First-principles data

- a-Al2O3 with an OH site density of 7.2 sites/nm², reaction O-H* + Hf(NMe2)4 → O-Hf(NMe2)3* + HNMe2 (Hf(NMe2)4 = tetrakis(dimethylamido)hafnium) at a full inhibitor layer of ethanol (bound by EtOH + OH* → C2H5O* + H2O; 5.4 per nm²), 1.11 nm² cell, gas at 10 Pa: transition-state theory on ωB97M-V//r2SCAN+rVV10 (remark: not checked against measurements; a surface atom is drawn up, over an unknown barrier; from a constrained structure, not a true saddle; one patch of a glass that a learned potential made; the slab has a lower form; the top may be a constrained point on the way into the layer; with estimated vibrations) log10 of the rate constant of the reaction from the adsorbed state in s⁻¹ (250 °C) -2.2
- dicobalt hexacarbonyl tert-butylacetylene adsorbed on Mo(110), with half a layer of O in threefold hollows (2×1), coverage 0.55 per nm², intact: vdW-DF2 (remark: at best metastable, as a reacted form is lower in r2SCAN+rVV10) shortest bond from adsorbate C to surface Mo 2.26 Å
- Al on B's site in free-standing monolayer h-BN: rev-vdW-DF2 (remark: depends on the cell's size; not checked against measurements) formation energy when neutral (from fcc Al and α-B) 2.54 eV
- gaseous SiEtF2, name: ethyldifluorosilicon: PBE0-D3(BJ)//ωB97X-D3(BJ) (remark: this method's mean absolute error is over its lab check's limit) adiabatic electron affinity 1.48 eV
- bare platinum(111), reaction RuCp2 → Ru(C5H5)* + C5H5* (RuCp2 = bis(cyclopentadienyl)ruthenium), 1.07 nm² cell: RPBE//r2SCAN+rVV10 (remark: r2SCAN+rVV10 missed its lab check on barriers; a higher saddle may lie on the way; crowded by its periodic images; its electronic state is in doubt; the adsorbed molecule has a nearly broken bond) activation barrier (from the adsorbed state) 0.18 eV
- amorphous Ga-Zn mixed oxide with a molar Ga-to-Zn ratio of 1:1, O atom (bonded to 4 Zn; 2.90 Å from the defect) at an O vacancy (charge 0; the missing O was bonded to 1 Ga and 3 Zn; nearest metals Ga at 1.6 Å, Zn at 1.8 Å, Zn at 2.5 Å, Zn at 2.7 Å and Ga at 3.6 Å): r2SCAN (remark: not checked against measurements; a learned potential made the glass; with the core hole its sign may differ) initial-state O 1s binding-energy shift (relative to its element's mean in the defect-free film) -0.44 eV, initial-state O 1s binding-energy shift (relative to the same atom without the defect) 0.07 eV
- (101) surface of α-cristobalite SiO2 at an initial F coverage of 4.9 nm⁻² and an added HF coverage of 1.2 nm⁻², removal of one surface atom as H2O(g), 1.63 nm² cell: rev-vdW-DF2//r2SCAN+rVV10 (remark: not checked against measurements; a rebuilt layer, which a real surface needn't reach; an upper bound) removal energy (at the easiest site found, with any ligands taken from the surface) 0.08 eV
- (111) surface of germanium with every outermost atom terminated by a single hydrogen atom, etch step (*Ge)3Ge(OH) + HF(g) → (*Ge)2GeF(OH) + *GeH (HF breaking the Ge-Ge back bond), 1.25 nm² cell: HSE06-D3(BJ)//r2SCAN+rVV10 (remark: r2SCAN+rVV10 missed its lab check on barriers; a structure isn't fully relaxed) transition-state energy (relative to the separated reactants) 1.82 eV